Simulation summary

With r2SCAN, we obtain for a Ga atom (neighbours O at 1.83, 1.84, 1.84 and 1.92 Å; nearest metal Zn at 3.16 Å; 2.75 Å from the defect) at interstitial H (charge 0; as H on metal; nearest metals Zn at 1.8 Å, Ga at 2.7 Å, Zn at 2.8 Å, Ga at 3.1 Å and Ga at 3.2 Å) in melt-quenched amorphous InGaZnO4 (quench rate 3 K/ps) (remark: a learned potential made the glass; this method's Ga and In couplings were 30 to 70% too small in two measured radicals; the isotropic part lacks core polarization; this form is never the stable one in HSE06) an isotropic hyperfine parameter for ⁶⁹Ga of -21.1 MHz, a smallest-magnitude principal value of the ⁶⁹Ga hyperfine tensor of -20.4 MHz, a principal ⁶⁹Ga hyperfine coupling constant of intermediate magnitude of -21.4 MHz and a ⁶⁹Ga hyperfine coupling A_zz (largest-magnitude principal value) of -21.6 MHz.
Calculations on a Ga atom (neighbours O at 1.84, 1.84, 1.86 and 1.88 Å; nearest metal Ga at 3.01 Å; 4.28 Å from the defect) at interstitial H (charge 0; as H on metal; nearest metals Zn at 1.8 Å, Zn at 2.3 Å, Ga at 2.5 Å, Ga at 2.9 Å and Ga at 3.1 Å) in amorphous oxide of Ga and Zn in the atomic ratio 5:1 with LAK on r2SCAN geometries (remark: a learned potential made the glass; the isotropic part lacks core polarization; this form is never the stable one in HSE06) yield an isotropic hyperfine parameter for ⁶⁹Ga of 40.1 MHz, a smallest-magnitude principal value of the ⁶⁹Ga hyperfine tensor of 37.3 MHz, a principal ⁶⁹Ga hyperfine coupling constant of intermediate magnitude of 37.5 MHz and a ⁶⁹Ga hyperfine coupling A_zz (largest-magnitude principal value) of 45.5 MHz.
Calculations on a Ga atom (neighbours O at 1.80, 1.81, 1.87 and 1.95 Å; nearest metal Ga at 3.10 Å; 3.39 Å from the defect) at interstitial H (charge 0; as H on metal; nearest metals Zn at 1.7 Å, Zn at 2.8 Å, Ga at 3.2 Å, Ga at 3.3 Å and Ga at 3.4 Å) in amorphous oxide of Ga and Zn in the atomic ratio 2:1 with LAK on r2SCAN geometries (remark: a learned potential made the glass; the isotropic part lacks core polarization; this form is never the stable one in HSE06) yield an isotropic hyperfine parameter for ⁶⁹Ga of -12.4 MHz, a smallest-magnitude principal value of the ⁶⁹Ga hyperfine tensor of -11.4 MHz, a principal ⁶⁹Ga hyperfine coupling constant of intermediate magnitude of -12.7 MHz and a ⁶⁹Ga hyperfine coupling A_zz (largest-magnitude principal value) of -13.0 MHz.
With r2SCAN, we obtain for a Ga atom (neighbours O at 1.83, 1.86 and 1.87 Å; nearest metal Zn at 2.91 Å; 1.9 Å from the defect) with the most spin in its sphere at an O vacancy (charge +1; the missing O was bonded to 2 Ga and 1 Zn; nearest metals Zn at 1.8 Å, Ga at 1.9 Å, Ga at 2.3 Å, Ga at 2.9 Å and Ga at 3.6 Å) in amorphous In-Ga-Zn-O (In:Ga:Zn = 1:2:1) (remark: not checked against measurements; a learned potential made the glass; this method's Ga and In couplings were 30 to 70% too small in two measured radicals; the isotropic part lacks core polarization; this form is never the stable one in HSE06) an isotropic hyperfine parameter for ⁶⁹Ga of 1927 MHz, a smallest-magnitude principal value of the ⁶⁹Ga hyperfine tensor of 1856 MHz, a principal ⁶⁹Ga hyperfine coupling constant of intermediate magnitude of 1858 MHz and a ⁶⁹Ga hyperfine coupling A_zz (largest-magnitude principal value) of 2067 MHz.